Zn4LuMg2 [I4/mmm, tetragonal]
functional: rVV10
density of states within about 0.2 eV of the Fermi level: 0.340 states/eV per atom

Al2TeSSe [Cc, monoclinic]
functional: DFT (r2SCAN)
remark: doubtful
mean electron mass: 0.48 m_e